DFT results

When Ca$_2$CuIn (P4/mmm) (fixed Ca$_2$AgIn cell) is calculated with LDA, the electronic DOS in a window of about ±0.2 eV centered on the Fermi energy is 0.727 states/eV per atom.
We ran rVV10 on 1T-SiTe$_2$ (uniaxially strained by -2% along [11-20]) and found that its electronic DOS in a window of about ±0.2 eV centered on the Fermi energy is 0.517 states/eV per atom, its average Fermi velocity is 5.090 10⁵ m/s, its energy relative to the unstrained structure is 1.634 meV/atom and its uniaxial stress (tension positive) is -0.992 GPa.
We ran BLYP on TaTiGe (P-62m) (remark: doubtful: the average over energy may be far from the value at the Fermi level itself, and can even change the other way) and found that its electronic DOS in a window of about ±0.2 eV centered on the Fermi energy is 0.801 states/eV per atom.
When MgZrIrCo (F-43m) (+1.5% equibiaxial strain in (110)) is calculated with LDA, the electronic DOS in a window of about ±0.2 eV centered on the Fermi energy is 0.380 states/eV per atom and the average Fermi velocity is 3.274 10⁵ m/s.
When BaLaPd$_2$Ga$_2$ (P-3m1) is calculated with WC, the electronic DOS in a window of about ±0.2 eV centered on the Fermi energy is 0.802 states/eV per atom.
We ran HSEsol on AuMgCuZn (F-43m) (fixed AuAgCuZn cell) and found that its electronic DOS in a window of about ±0.2 eV centered on the Fermi energy is 0.224 states/eV per atom and its average Fermi velocity is 14.71 10⁵ m/s.
When TiSnPtTe$_6$ (P3m1) is calculated with rVV10, the electronic DOS in a window of about ±0.2 eV centered on the Fermi energy is 0.641 states/eV per atom, the G$_{VRH}$ is 13.16 GPa, the Hill Young's modulus E$_H$ is 35.49 GPa, the single-crystal elastic constant C11 is 77.55 GPa, the single-crystal elastic constant C12 is 32.89 GPa and the single-crystal elastic constant C13 is 24.94 GPa.
We ran r2SCAN on LaCuO (P4/nmm) (fixed LaAuO cell) and found that its electronic DOS in a window of about ±0.2 eV centered on the Fermi energy is 0.216 states/eV per atom.
We ran PBEsol on RuIrGa$_2$ (Fm-3m) and found that its electronic DOS in a window of about ±0.2 eV centered on the Fermi energy is 0.346 states/eV per atom, its ħω_p (directional average) is 6.623 eV and its ρ$_{0λ}$ averaged over transport directions is 10.52 10⁻¹⁶ Ω m².
When Ti$_2$Ga (P6$_3$/mmc) is calculated with rMS-RPBEl, the electronic DOS in a window of about ±0.2 eV centered on the Fermi energy is 1.128 states/eV per atom.
When Hf$_2$IrRh (Fm-3m) is calculated with HSE06, the electronic DOS in a window of about ±0.2 eV centered on the Fermi energy is 0.613 states/eV per atom and the average Fermi velocity is 5.779 10⁵ m/s.
When InPbSb (P6$_3$mc) is calculated with rSCAN (remark: doubtful), the electronic DOS in a window of about ±0.2 eV centered on the Fermi energy is 0.302 states/eV per atom.